At the DFT-r2SCAN level, Os2Re2ZrY (P3m1) shows a bulk elastic modulus of 242 GPa.
According to r2SCAN+rVV10, Bi3Sr8SbTe2 (P1) has a bulk elastic modulus of 34 GPa.
According to r2SCAN+rVV10, TiCu2BaS4 (P21/c) has a bulk elastic modulus of 43 GPa.
According to DFT-r2SCAN, Zr2CaSrO6 (R-3) has a bulk elastic modulus of 129 GPa.
At the DFT-r2SCAN level, Ba2PbSi2O10S (Pnma) shows a bulk elastic modulus of 66 GPa.
At the DFT-r2SCAN level, AuFe6Mn2N9 (R-3m) shows a bulk elastic modulus of 172 GPa.
According to r2SCAN+rVV10, SnMo2O8 (P-31c) has a bulk elastic modulus of 36 GPa.
At the DFT-r2SCAN level, ZrHfS3 (C2/m) shows a bulk elastic modulus of 87 GPa.
At the r2SCAN+rVV10 level, Ti2O3F2 (Cmmm) shows a bulk elastic modulus of 180 GPa.
At the r2SCAN+rVV10 level, Al7Te10 (R32) shows a bulk elastic modulus of 24 GPa.
At the DFT-r2SCAN level, Ba2MnPd2 (P-3m1) shows a bulk elastic modulus of 19 GPa.
According to DFT-r2SCAN, ZrAl2ZnN4 (Pc) has a bulk elastic modulus of 179 GPa.